C₈H₆N₂O₂S₄ [No. 2] (at 4 GPa) was studied in r²SCAN+D3(BJ), where its calculated smallest direct gap equals 0.954 eV.